DFT results

We ran PBEsol on Ba4Mg3Al (P4/mmm) and found that its cell volume per atom is 37.5 Å³/atom.
We ran LDA+SOC on Ir₂NiSn (P4/mmm) and found that its mean density of states in a window of roughly ±0.2 eV centred on E_F is 0.903 states/eV per atom.
We ran LDA (VWN) on Ag₄Mo (I4/m) and found that its mean density of states in a window of roughly ±0.2 eV centred on E_F is 0.675 states/eV per atom, its spin polarization ratio near the Fermi energy is 55.34 % and its largest local spin magnetic moment μ_spin is 1.696 μ_B.
We ran r2SCAN on C₁₂H₁₆Cl₂AuN₄O₂ (P1̄) (remark: doubtful: it includes the strain energy of another functional's geometry) and found that its ΔH_f is -0.19 eV per atom.
When MgCd2ZnO4 (Pmm2) is calculated with rev-vdW-DF2, the cell volume per atom is 12.9 Å³/atom.
We ran LDA on PdGa (Pm-3m) and found that its C44 is 49.92 GPa, its polycrystalline Poisson's ratio ν (Hill average) is 0.417, its polycrystalline longitudinal sound velocity is 4.557 km s⁻¹, its transverse acoustic velocity v_T in polycrystalline form is 1.715 km s⁻¹ and its Debye temperature from elastic constants is 240.3 K.
When HfAu5 (Cmmm) is calculated with PBEsol, the B_0 is 168 GPa.
We ran BLYP on Ni₄Pt (I4/m) (+2.4% biaxial strain in the (001) plane, other dimensions held) and found that its net magnetization is 0.57 μB per atom.
When Ca₂N₃PSnTi (Pm) is calculated with HSE06, the shortest Ca–X distance (X in the first shell) is 2.400 Å and the maximum first-shell Ca–neighbour separation r_max is 2.801 Å.
We ran PBEsol on B₄Fe₂Ti (Immm) (on the lattice of TiIr2B4) (remark: doubtful) and found that its mean density of states in a window of roughly ±0.2 eV centred on E_F is 0.729 states/eV per atom.
We ran MVS on C₂₈H₁₄O₆ (P2₁/c) (at 8 GPa) and found that its m_h* (harmonic average over directions) is 1.460 m_e.
We ran HSE06 on Al₅IrNb₂ (C2/m) and found that its mean density of states in a window of roughly ±0.2 eV centred on E_F is 0.434 states/eV per atom, its Hill shear modulus is 50.03 GPa, its polycrystalline Young's modulus (Hill) is 135.6 GPa, its polycrystalline Poisson's ratio ν (Hill average) is 0.355, its polycrystalline longitudinal sound velocity is 5.739 km s⁻¹ and its transverse acoustic velocity v_T in polycrystalline form is 2.722 km s⁻¹.
When AgH₆IrLi₂ (P3̄m1) (+1% biaxial strain in the (0001) plane, other dimensions held) is calculated with vdW-DF2, the calculated smallest direct gap is 2.996 eV.
When Pt₂Se₇TeV₂ (P3m1) (spins ferromagnetic) is calculated with vdW-DF2, the net magnetization is 0.20 μB per atom.
We ran HSE06+BSE on LuInCl2Br4 (C2) (remark: doubtful) and found that its binding energy E_b of the lowest-energy direct exciton is 1.190 eV, its lowest dipole-allowed exciton energy is 2.997 eV and its RI at 589 nm (incl. excitons) is 2.035.
We ran r2SCAN on SrCu2S2 (I4/mmm) (remark: without LO-TO splitting) and found that its highest-frequency Γ mode without LO–TO splitting is 305 cm⁻¹.